An O atom (bonded to H and C) of gaseous methanol (MeOH) (single molecule in vacuum) was studied in all-electron r²SCAN ΔSCF on r²SCAN+rVV10 geometries, where its O 1s BE shift from O with 2 bonded H neighbors in H2O vapor equals -0.79 eV.

Within r²SCAN ΔSCF on r²SCAN+rVV10 geometries, an O atom (bonded to S and Zn of the surface) of reacted O3 (split into HO2 (with H from the slab, on S) and HOS (with SH from the slab, on Zn)) on zinc-blende ZnS(110) with as many H2S as top-layer Zn, one in three dissociated to SH and H (at a coverage of 0.82/nm²) (remark: not checked against measurements; the surface is metastable, as it has a lower form; other products may be lower) is found to have an O 1s binding energy shift relative to O bonded to O in gas-phase O3 of -4.16 eV, an initial-state contribution to the O 1s core-level shift relative to O bonded to O in gas-phase O3 of -1.80 eV and a screening contribution to the O 1s binding energy shift vs. O bonded to O in gaseous O3 of -2.36 eV.

Within r²SCAN ΔSCF on HSE06 geometries, an O atom (bonded to 2 Si at 1.61 to 1.67 Å with an angle of 131°; 3.1 Å from the defect's centre; 1.5 Å into the amorphous SiO2 from the interface) at a Si dangling bond (backed by two Si and one Ge, a centre of the Pb family) (charge -1; 0.7 Å into the Si0.75Ge0.25 from the interface) in a stack of SiO2 on strained Si0.75Ge0.25(001) lattice-matched in plane to Si (remark: atoms' shifts narrowly missed their lab check; one small model of the interface; the alloy is an ordered stand-in) is found to have an O 1s BE shift vs. the same atom without the defect of -0.67 eV.

Within PBEsol ΔSCF on r²SCAN+rVV10 geometries, an O atom (in HO2; bonded to O, and to Si of the surface) of the adsorbed product of the step NH2* + H2O2 → OOH* + NH3 on amorphous Si2N2O surface with NH2, OH and NH densities of 1.7, 3.4 and 3.4 nm⁻², respectively (at a coverage of 0.85/nm²) (remark: not checked against measurements; one small patch, and a learned potential made the glass; the surface is metastable, as it has a lower form; the product may have lower forms; less sure, as electrons probably drifted into a level that the hole pulls down) is found to have an O 1s CLS vs. gaseous H2O2 (O site bonded to H and O) of -2.66 eV.

Within HSE06 ΔSCF on r²SCAN geometries, an O atom (neighbours Ga at 1.99 Å (which has 5 O), In at 2.15 Å (5 O), In at 2.18 Å (6 O), In at 2.45 Å (5 O); 2.8 Å from the defect) at an O vacancy (charge +2; the missing O was bonded to 3 In; nearest metals In at 2.7 Å, In at 2.7 Å, Ga at 2.8 Å, In at 2.9 Å and In at 3.2 Å) in amorphous In-Ga oxide (In:Ga = 1:1) (remark: not checked against measurements; a learned potential made the glass; without the cell's charged background, about 0.2 eV higher per unit of positive charge) is found to have a ΔBE(O 1s) relative to the O mean in the defect-free film of -0.13 eV.

An O atom (bonded to 1 Si at 1.86 Å, 2 Hf at 2.19 to 2.43 Å and 2 Ti at 2.42 to 2.43 Å; bonded to the added Si; 1.3 Å outside the electrode's outer plane that the polarization points towards) at Si on Ti's site (in the electrode's outer plane that the polarization points towards) in a stack of orthorhombic Hf0.5Zr0.5O2 thin film between (111)-oriented TiN electrodes, with 5.6 additional oxygen atoms per square nanometer was studied in r²SCAN ΔSCF (remark: atoms' shifts narrowly missed their lab check; one small model of the interface; the oxide has a head-to-head domain wall; the shift's zero is unsure by a few tenths of an eV), where its O 1s core-level shift vs. the average line 3–5.5 Å from the metal in pristine orthorhombic Hf0.5Zr0.5O2 equals 0.45 eV.

Within r²SCAN ΔSCF on HSE06 geometries, an O atom (bonded to 3 Hf at 2.08 to 2.17 Å; 0.8 Å into the amorphous HfO2 from the interface) in a stack of amorphous HfO2 film on amorphous In3GaZn2O8 (remark: atoms' shifts narrowly missed their lab check; one small model of the interface) is found to have an O 1s CLS vs. mean BE inside a-HfO2 of 0.11 eV.

Within r²SCAN ΔSCF, a substitutional Zn impurity at the Cu site neighboring a substitutional Zn impurity at the Cu site in Cu2O in No. 224 (charge 0, atom: O with 3 Cu at 1.82 to 1.89 Å and 1 Zn at 1.96 Å, 2.0 Å from the defect) (remark: such values missed their lab check; less sure, as charge may have moved towards the hole) is found to have an O 1s core-level binding energy shift from the defect-free crystal of -0.47 eV and a screening contribution to the O 1s binding-energy shift with respect to the pristine crystal of -0.16 eV.

An O atom (in C4H14N2OZr; bonded to H and Zr; accepting an H bond from O, donating an H bond to O) of the adsorbed product of the step O-Zr(NMe2)3* + H2O → O-Zr(NMe2)2(OH)* + HNMe2 (earlier: Zr(NMe2)4 binds at O-H and loses NMe2 as HNMe2) on amorphous Ta2O5 with 4.7 OH per nm² (coverage 0.79 per nm²) was studied in HSE06 ΔSCF on r²SCAN+rVV10 geometries (remark: not checked against measurements; one small patch, and a learned potential made the glass; the surface is metastable, as it has a lower form; one NMe2 had taken a further hydrogen beforehand, which the equation doesn't show; the product may have lower forms), where its O 1s BE shift from O with 2 bonded H neighbors in H2O vapor equals -3.90 eV.

An added O atom (bonded to 5 Ti at 2.12 to 2.29 Å; in the electrode's outer plane) at O on N's site (in the electrode's outer plane) in a stack of TiN(001)/a-SiO2/TiN(001) stack with 1.7 extra O atoms per nm² was studied in r²SCAN ΔSCF (remark: atoms' shifts narrowly missed their lab check; one small model of the interface; the shift's zero is unsure by a few tenths of an eV), where its O 1s core-level shift relative to the mean binding energy 3 to 5.5 Å from the metal in defect-free amorphous SiO2 equals -2.02 eV.

Within r²SCAN ΔSCF, an O atom (of a hydroxyl; neighbours Ga at 2.10 Å (which has 5 O), In at 2.14 Å (5 O), In at 2.33 Å (6 O); H at 0.973 Å; 0.97 Å from the defect) at interstitial H (charge -1; as a hydroxyl; nearest metals Ga at 2.6 Å, In at 2.7 Å, In at 2.8 Å, In at 3.0 Å and In at 3.4 Å) in amorphous In-Ga-Zn oxide (In:Ga:Zn = 3:2:1) (remark: a learned potential made the glass; it may ionize in a larger cell; metals trap two of the electrons, and in HSE06 such forms are almost never as stable as charge +1; without the cell's charged background, about 0.2 eV higher per unit of positive charge) is found to have a ΔBE(O 1s) relative to the O mean in the defect-free film of 1.56 eV.

A vacancy of Al next to interstitial H in rhombohedral LaAlO3 in R-3c (charge -2, atom: O with 1 Al at 1.81 Å and 4 La at 2.39 to 2.77 Å, 2.0 Å from the defect) was studied in PBEsol ΔSCF on r²SCAN geometries (remark: such values missed their lab check), where its O 1s core-level binding energy shift from the defect-free crystal equals -1.05 eV.

Within HSE06 ΔSCF on r²SCAN geometries, P on Si's site next to Ti on Hf's site in HfSiO4 in I41/amd (charge +1, atom: O with 1 P at 1.53 Å, 1 Hf at 2.18 Å and 1 Ti at 2.43 Å, 1.5 Å from the defect) (remark: such values missed their lab check) is found to have an O 1s core-level binding energy shift from the defect-free crystal of 1.12 eV.

An O atom (in C4H11O3Si; bonded to H and Si) of the adsorbed product of the step O-Si(OEt)3* + H2O → O-Si(OH)(OEt)2* + EtOH (earlier: Si(OEt)4 binds at O-H and loses OEt as EtOH) on hydroxylated m-HfO2(-111) slab with 2.3 singly coordinated and 2.3 bridge-bonded OH groups per nm² of surface (at a coverage of 0.76/nm²) was studied in HSE06 ΔSCF on r²SCAN+rVV10 geometries (remark: not checked against measurements; the product may have lower forms), where its O 1s BE shift from O with 2 bonded H neighbors in H2O vapor equals -2.98 eV.

An O atom (of a hydroxyl; neighbours Zn at 2.04 Å (which has 5 O), In at 2.23 Å (5 O), In at 2.36 Å (6 O); H at 0.992 Å; 0.99 Å from the defect) at interstitial H (charge +1; as a hydroxyl; nearest metals Zn at 2.4 Å, In at 2.6 Å, Zn at 2.7 Å, In at 2.7 Å and In at 2.8 Å) in non-crystalline In-Zn oxide of metal composition In:Zn = 5:1 was studied in HSE06 ΔSCF on r²SCAN geometries (remark: a learned potential made the glass; without the cell's charged background, about 0.2 eV higher per unit of positive charge), where its ΔBE(O 1s) relative to the O mean in the defect-free film equals 1.58 eV.

Within PBEsol ΔSCF on r²SCAN+rVV10 geometries, an O atom (in CHO2; bonded to C, and to 3 Ti of the surface; one of 2 alike) of reacted HCOOH (split into CHO2 (on Ti) and H (on Ti)) on pristine Ti(0001) (at a coverage of 0.84/nm²) (remark: not checked against measurements; other products may be lower) is found to have an O 1s BE shift (after adding the work function of the surface without adsorbates, reference: O attached to C in HCOOH vapor) of -2.13 eV.